| Compound | Symmetry | System | Method | Remark | Result |
|---|---|---|---|---|---|
| AuCuIn | I4/mmm | (001) face, 20.4 Å thick film | rMS-RPBEl | doubtful | electronic density of states near the Fermi level (within about 0.2 eV) 0.335 states/eV per atom |
| PdNb2Te6 | C2/m | sheet, 2-layer slab | optB88-vdW | - | electronic density of states near the Fermi level (within about 0.2 eV) 0.300 states/eV per atom |
| Zr2InAl | I-4m2 | (100) surface, 8.3 Å film | r2SCAN meta-GGA | - | electronic density of states near the Fermi level (within about 0.2 eV) 0.752 states/eV per atom |
| Ti2MoNi | P4/mmm | (110) face, 6.6 Å thick film | r2SCAN meta-GGA | - | electronic density of states near the Fermi level (within about 0.2 eV) 1.104 states/eV per atom |
| Rh4Ni3Ge | I4/mmm | (100) surface, 9.5 Å film | vdW-DF-C09 | - | electronic density of states near the Fermi level (within about 0.2 eV) 1.611 states/eV per atom; spin polarisation of the electronic states near the Fermi level -16.81 %; largest local magnetic moment (spin contribution) 0.522 Bohr magnetons |
| PdAu2Sn6 | C2/m | (100) surface, 10.1 Å film | HSE06 hybrid DFT | doubtful | electronic density of states near the Fermi level (within about 0.2 eV) 0.461 states/eV per atom |
| Nb3Ru | Cmcm | - | MS-B86bl | - | electronic density of states near the Fermi level (within about 0.2 eV) 0.591 states/eV per atom |
| IrCoNi2Al4 | I4mm | - | GGA-PBEsol | - | electronic density of states near the Fermi level (within about 0.2 eV) 0.548 states/eV per atom; Voigt–Reuss–Hill shear modulus 68.51 GPa; E_Hill 183.8 GPa; single-crystal elastic constant C11 321.3 GPa; single-crystal elastic constant C12 75.63 GPa; single-crystal elastic constant C13 181.6 GPa |
| InCu3Au4Sn4 | C2/m | (100) face, 13.2 Å thick film | rev-vdW-DF2 | - | electronic density of states near the Fermi level (within about 0.2 eV) 0.369 states/eV per atom |
| TiAl | R-3m | (10-11) face, 10.0 Å thick film | GGA-PBEsol | - | electronic density of states near the Fermi level (within about 0.2 eV) 0.982 states/eV per atom |
| ZrPt7Si2 | I4/mmm | (100) surface, 7.9 Å film | GGA-PBEsol | - | electronic density of states near the Fermi level (within about 0.2 eV) 0.451 states/eV per atom |
| ScHf2Zn9 | C2/m | (100) face, 12.5 Å thick film | MS0 | - | electronic density of states near the Fermi level (within about 0.2 eV) 0.616 states/eV per atom |